| Formula | Space group | System | Method | Result |
|---|---|---|---|---|
| TiIrGe | P6̄m2 | - | WC | average DOS within approximately ±0.2 eV of the Fermi level 0.678 states/eV per atom; average band velocity magnitude at EF 4.152 10⁵ m/s |
| Mg4LaSi3 | P4/mmm | - | HSE06 hybrid DFT | average DOS within approximately ±0.2 eV of the Fermi level 0.231 states/eV per atom |
| NbCu₂Ag | P4/mmm | - | DFT-LDA | average DOS within approximately ±0.2 eV of the Fermi level 0.580 states/eV per atom; average band velocity magnitude at EF 4.831 10⁵ m/s |
| CuSiP₂ | I4̄2d | lattice fixed to that of CuGeP₂ | r2SCAN meta-GGA | average DOS within approximately ±0.2 eV of the Fermi level 0.563 states/eV per atom |